Calculated properties

formula, symmetry, functional, Curie-Weiss temperature θCW [K]
Ir3Sr5O12, "P-62m, no. 189", r2SCAN meta-GGA, -92